Calculated properties

HISS gives Pt substituting for Pd in PdAu3Ag5Sn3 (P3m1) (1 in 4) a density of electronic states g(E) within roughly 0.4 eV on either side of the Fermi level of 0.274 states/eV per atom.

HSE06 predicts that Ir substituting for Al in Ti2AlC MAX phase (P63/mmc) (1 in 8) has a density of electronic states g(E) within roughly 0.4 eV on either side of the Fermi level of 0.376 states/eV per atom.